| Formula | Case | Theory | Remark | Initial-state oxygen 1s core-electron binding energy minus its mean value in the film without defects [eV] | O 1s binding energy shift in the initial-state approximation, relative to the same atom without the defect [eV] |
|---|---|---|---|---|---|
| amorphous InGaZnO4 of low density (5.24 g/cm³) | O atom (bonded to 2 In and 1 Ga; 3.12 Å from the defect) at an O vacancy (charge +2; the missing O was bonded to 2 In and 1 Ga; nearest metals In at 2.4 Å, Ga at 2.5 Å, In at 2.6 Å, Ga at 3.2 Å and In at 3.4 Å) | r²SCAN | not checked against measurements; a learned potential made the glass; without the cell's charged background, about 0.2 eV higher per unit of positive charge; with the core hole its sign may differ | -0.03 | 0.38 |